At the HSE level, the (Ca(Ga)–v(Ga)) defect complex in gallium(III) nitride (GaN) (remark: Ca_Ga–v_Ga(+2) can rearrange into a lower defect; the host may rearrange around Ca_Ga–v_Ga(+2); Ca_Ga–v_Ga can rearrange into a lower defect; shallow levels aren't counted) shows a most positive stable net charge of 2 e.
At the HSE level, the (Nb(Zr)–v(O)) defect complex in baddeleyite (zirconium oxide) (remark: shallow levels aren't counted) shows a most positive stable net charge of 3 e and a lowest charge at which the defect is stable of -3 e.
At the HSE level, a Cl dopant on a C site neighboring a vanadium dopant on a Si site in 4H-carborundum (remark: shallow levels aren't counted) shows a most positive stable net charge of 3 e and a lowest charge at which the defect is stable of -1 e.
At the HSE level, S on O's site next to interstitial N in monoclinic HfO2 (space group P21/c) (remark: S_O–N_i(+8) may not be converged; S_O–N_i can rearrange into a lower defect; a level of S_O–N_i may be missing; shallow levels aren't counted) shows a most positive stable net charge of 8 e.
According to HSE, Be on Ga's site next to Ti on Ga's site in β-Ga2O3 (space group C2/m) (remark: the host may rearrange around Be_Ga–Ti_Ga(+2); shallow levels aren't counted) has a most positive stable net charge of 2 e.